HSE06 on r²SCAN geometries predicts that a Ga atom (bonded to 4 O; 2.60 Å from the defect) at interstitial H (charge -1; as a hydroxyl; nearest metals Ga at 2.5 Å, Zn at 2.6 Å, Ga at 2.6 Å, In at 2.8 Å and Ga at 3.0 Å) in amorphous InGaZnO4 (cooled at 270 K/ps) (remark: such values missed their lab check; a learned potential made the glass; metals trap two of the electrons, and in HSE06 such forms are almost never as stable as charge +1; includes a lasting rearrangement of the glass) has a C_Q (e²qQ/h) of ⁷¹Ga of -18.9 MHz.